amorphous form of InGaZnO₄, O atom (bonded to 1 Ga and 2 Zn; 3.78 Å from the defect) at an O vacancy holding two H (charge +2; as one H on metal and a hydroxyl; the missing O was bonded to 3 In; nearest metals In at 2.0 Å, In at 2.1 Å, In at 2.3 Å, Zn at 3.1 Å and In at 3.2 Å); r2SCAN meta-GGA (remark: such values missed their lab check; a learned potential made the glass); ¹⁷O C_Q 4.64 MHz; electric field gradient asymmetry parameter 0.60
amorphous SiO₂ with 4.1 OH/nm², pentakis(dimethylamido)tantalum adsorbed on a full inhibitor layer of (dimethylamino)trimethylsilane (bound by SiMe3(NMe2) + H* → SiC3H9* + C2H7N; 2.8 per nm²), 1.45 nm² cell; transition-state theory on optB88-vdW//r²SCAN+rVV10 (remark: not checked against measurements; one patch of a glass that a learned potential made; the slab has a lower form; with estimated vibrations); log10(k_des/s⁻¹) for molecular desorption at 150 °C 9.8; log10(k_des/s⁻¹) for molecular desorption at 250 °C 11.7; log10(k_des/s⁻¹) for molecular desorption at 350 °C 12.9
the reaction Ru(acac)3* + H* → Ru(acac)2* + Hacac* on Ru(0001), Hacac: acetylacetone (enol), acac: acetylacetonate; harmonic transition-state theory on optB88-vdW//rev-vdW-DF2 (remark: the same calculation in rev-vdW-DF2 missed its lab check on barriers; an adsorbed state has a lower form, perhaps behind a barrier; only an estimate, as no saddle converged); log10 of the forward reaction rate per site in s⁻¹ at unit coverages and 200 °C 3.3; log10 of the forward reaction rate per site in s⁻¹ at unit coverages and 300 °C 5.0; log10 of the forward reaction rate per site in s⁻¹ at unit coverages and 400 °C 6.2
gas-phase reaction SbEt3 + HF → SbEt2F + C2H6; transition-state theory on PBE0-D3(BJ) (remark: not checked against measurements; the barrier from the reactants' complex may be much higher); lg(k′/s⁻¹) at 200 °C and 100 Pa coreactant partial pressure, pseudo-first-order -10.4; lg(k′/s⁻¹) at 300 °C and 100 Pa coreactant partial pressure, pseudo-first-order -8.1; lg(k′/s⁻¹) at 400 °C and 100 Pa coreactant partial pressure, pseudo-first-order -6.4